{"compound": "RbTiO2(OH)", "space_group": "Ama2", "method": "DFT-r2SCAN", "formation energy per atom [eV/atom]": -2.42}
{"compound": "UO2(SO4)", "space_group": "P31", "method": "DFT-r2SCAN", "formation energy per atom [eV/atom]": -2.31, "expt.": "UO2(SO4) (phase not stated): formation enthalpy = -1888 kJ/mol (298 K)"}
{"compound": "SrAu2Si2", "space_group": "I4/mmm", "method": "DFT-r2SCAN", "formation energy per atom [eV/atom]": -0.52}
{"compound": "YInSe2", "space_group": "R-3m", "method": "rev-vdW-DF2", "formation energy per atom [eV/atom]": -1.35}